Calculated properties

formula	space group	method	remark	result
TlAlW2O8	P-3m1	DFT-PBEsol	doubtful	harmonic mean of the directional hole effective masses 2.115 m₀
Pt1 Sn1 Te6 Ti1	#146	rev-vdW-DF2	-	enthalpy of formation -0.34 eV/atom
Ag6 Al1 Ga1 Mg8	#139	hybrid DFT (HSE06)	-	DOS within ~0.4 eV of EF 0.262 states/eV per atom
PbSrSbBr	R3m	rev-vdW-DF2	-	lowest zone-center optical phonon frequency (negative if imaginary) 59.43 cm-1; strong-absorption onset (α = 10 μm⁻¹) 1.590 eV; spectral reflectance at 589 nm 34.67 %; refractive index at 589 nm 3.646; extinction coefficient k at 589 nm 0.859; refractive index at 193 nm 1.095